formula; space group; method; formation energy [eV per atom]
HfAuCuIn; F-43m; LDA; -0.3